First-principles data

Task: estimate the GGA-PBEsol result for NbTaO₅ (C2/m).
Answer: energy of mixing from Ta2O5 and Nb2O5 in the Cmmm structure -0.267 meV/atom